First-principles data

Q: What does HSE06 hybrid DFT give for Co2NiPd [P21/m] (on the lattice of Co2NiCu) (remark: doubtful: the cell isn't fully relaxed)?
A: The electronic DOS in a window of about ±0.2 eV centered on the Fermi energy is 0.318 states/eV per atom, the spin polarisation of the electronic states near the Fermi level is -28.14 % and the maximum spin magnetic moment on a single atom is 2.291 Bohr magnetons.

Q: What does HSE06 hybrid DFT give for HfPtO4 [I41md]?
A: The theoretical min. direct gap is 2.841 eV.